DFT results

| crystal | space group | case | method | result |
|---|---|---|---|---|
| platinum iridium silicide (Pt₂IrSi₃) | P4/mmm, no. 123 | - | r2SCAN-L | DOS near E_F (about ±0.2 eV) 0.445 states/eV per atom |
| PdAu2Zn2 | R-3m | at 1.5 GPa | MS0 | DOS near E_F (about ±0.2 eV) 0.203 states/eV per atom |
| calcium nickel zinc silicide (CaNiZnSi₂) | I4̄m2, no. 119 | - | DFT (PBEsol) | DOS near E_F (about ±0.2 eV) 0.381 states/eV per atom; Hill-averaged shear modulus G_H 58.51 GPa; modulus of elasticity (Hill average) 147.4 GPa; C11 179.1 GPa; C12 42.42 GPa; C13 72.54 GPa |
| Ta₅Pd₂ intermetallic | I4/mmm, no. 139 | +1.6% equibiaxial strain in (001) | HSE06 hybrid DFT | DOS near E_F (about ±0.2 eV) 0.718 states/eV per atom; E(ε) − E(0) 8.223 meV/atom; average in-plane stress (σ_xx + σ_yy)/2 (tensile > 0) 4.402 GPa |
| LuIr₂Al₃ intermetallic | P6/mmm, no. 191 | - | LAK | DOS near E_F (about ±0.2 eV) 0.518 states/eV per atom |
| 1T-NbTe₂ | P3̄m1, no. 164 | - | HSE12 | DOS near E_F (about ±0.2 eV) 0.485 states/eV per atom; mean Fermi velocity ⟨v_F⟩ 5.893 10⁵ m/s |
| Nb2GaC | R3m | - | LAK | DOS near E_F (about ±0.2 eV) 0.373 states/eV per atom; mean Fermi velocity ⟨v_F⟩ 5.060 10⁵ m/s |
| A15 V₃Ge | Pm3̄n, no. 223 | -0.5% [001] uniaxial strain | DFT (PBEsol) | DOS near E_F (about ±0.2 eV) 1.540 states/eV per atom; E(ε) − E(0) -0.164 meV/atom; σ_uniaxial (tensile > 0) -0.254 GPa |
| antiperovskite Y₃SnC | - | - | AM05 | DOS near E_F (about ±0.2 eV) 0.428 states/eV per atom |
| ScPdAg intermetallic | I4mm, no. 107 | - | SCAN | DOS near E_F (about ±0.2 eV) 0.547 states/eV per atom; mean Fermi velocity ⟨v_F⟩ 4.622 10⁵ m/s |
| NiSbTe | P3m1 | - | optB88-vdW | DOS near E_F (about ±0.2 eV) 0.449 states/eV per atom; mean Fermi velocity ⟨v_F⟩ 6.949 10⁵ m/s |
| La2Ir2Zn | Immm | on the lattice of La2Ni2Zn | DFT-LDA | DOS near E_F (about ±0.2 eV) 0.719 states/eV per atom |
| h-Al₂Ti | - | (100) in-plane biaxial strain of -3%, no out-of-plane cell relaxation | AM05 | DOS near E_F (about ±0.2 eV) 0.444 states/eV per atom; E(ε) − E(0) 26.34 meV/atom; average in-plane stress (σ_xx + σ_yy)/2 (tensile > 0) -9.605 GPa |
| Ni₂Sn₃ intermetallic | P3̄m1, no. 164 | - | HSE06 hybrid DFT | DOS near E_F (about ±0.2 eV) 0.379 states/eV per atom |
| Ni₄CuAl₃ intermetallic | P4/mmm, no. 123 | - | HSE12s | DOS near E_F (about ±0.2 eV) 0.299 states/eV per atom |
| Mo₃Cu₂ intermetallic | I4/mmm, no. 139 | - | mBEEF | DOS near E_F (about ±0.2 eV) 0.813 states/eV per atom |
| ZnCo₂Ga intermetallic | Fm3̄m, no. 225 | - | DFT (PBEsol) | DOS near E_F (about ±0.2 eV) 0.590 states/eV per atom; mean Fermi velocity ⟨v_F⟩ 3.602 10⁵ m/s |
| Ni₃PtAl₄ intermetallic | Pmmm, no. 47 | - | r2SCAN meta-GGA | DOS near E_F (about ±0.2 eV) 0.343 states/eV per atom |
| TiRhAg₂ intermetallic | I4/mmm, no. 139 | at p = 1.5 GPa | r2SCAN meta-GGA | DOS near E_F (about ±0.2 eV) 0.414 states/eV per atom; mean Fermi velocity ⟨v_F⟩ 4.083 10⁵ m/s |
| hafnium vanadium tungsten nitride (HfV₂WN₄) | Pmm2, no. 25 | - | HSEsol | DOS near E_F (about ±0.2 eV) 0.134 states/eV per atom |
| Au₄AgIn intermetallic | C2/m, no. 12 | - | r2SCAN+SOC | DOS near E_F (about ±0.2 eV) 0.303 states/eV per atom |
| TaRuIrRh intermetallic | Pmmm, no. 47 | - | LAK | DOS near E_F (about ±0.2 eV) 0.683 states/eV per atom; mean Fermi velocity ⟨v_F⟩ 4.847 10⁵ m/s |
| Ge₃C | R3̄m, no. 166 | fixed Si₃C cell | HSEsol | DOS near E_F (about ±0.2 eV) 0.105 states/eV per atom |
| Ti₃S₃Se₂Te | R3, no. 146 | +1.2% [0001] uniaxial strain | HSE06+D3(BJ) | DOS near E_F (about ±0.2 eV) 0.147 states/eV per atom; E(ε) − E(0) 0.501 meV/atom; σ_uniaxial (tensile > 0) 0.660 GPa |